Calculated properties

| formula | space group | case | theory | result |
|---|---|---|---|---|
| SnPb₄STe₄ | No. 166 | +2% biaxial strain in (101̄0), no Poisson relaxation | HSE06 | calculated minimum direct band gap 0.892 eV; energy relative to the unstrained structure 8.045 meV per atom; mean in-plane stress σ∥ (positive = tensile) 1.905 GPa |
| CoGe₄ | No. 68 | - | HSE06 | calculated electronic band gap 0.0 eV |
| GaAgSe₂O₈ | No. 12 | - | PBEsol | V/N 13 Å³/atom |
| double perovskite YBa₂SbO₆ | - | - | PBEsol | frequency of the lowest Γ-point optical mode (negative values denote imaginary frequencies) -62.59 1/cm |
| HfCaN₂ | No. 166 | - | PET-OMAD-S (machine-learned potential) | shear modulus (VRH average) 137.7 GPa; E_VRH 325.1 GPa; elastic modulus C11 376.5 GPa; elastic modulus C12 81.97 GPa; elastic modulus C13 63.25 GPa; elastic modulus C33 355.5 GPa |
| Mg₂STe | No. 160 | +4.5% [11̄00]/[0001] shear strain | LDA | energy relative to the unstrained structure 1.914 meV per atom; τ 0.520 GPa |
| Ga₃Rh₃WV₂Ti₃ | No. 44 | - | r2SCAN | mass density 8.978 g/cm^3; nearest-neighbor distance averaged over all atoms 2.657 Å; length of lattice vector a 4.363 Å; b lattice parameter 13.08 Å; lattice constant c 6.141 Å; avg. distance from V to its 8 NNs 2.670 Å |
| Cu2HgGeS2Te2 | Fmm2 | +1.6% biaxial strain in the (010) plane, other dimensions held | r2SCAN+SOC | density of states within about 0.2 eV of the Fermi energy 0.074 states/eV per atom; energy relative to the unstrained structure 4.975 meV per atom; mean in-plane stress σ∥ (positive = tensile) 1.981 GPa |
| Cu₂AgFrTeSe | No. 8 | superlattice period 1 + 1 | HSE06 | calculated electronic band gap 2.4 eV |
| YBiS3 | P21/m | - | r2SCAN | avg. distance from Bi to its 3 NNs 2.633 Å |
| SnNi₃N | No. 221 | (111)-plane biaxial strain: -3% | optB88-vdW | frequency of the lowest Γ-point optical mode (negative values denote imaginary frequencies) -88.57 1/cm |
| AlTiAu₂ | No. 123 | - | optB86b-vdW | density of states within about 0.2 eV of the Fermi energy 0.656 states/eV per atom; spin polarization near EF -2.34 %; maximum local spin moment 0.572 μ_B |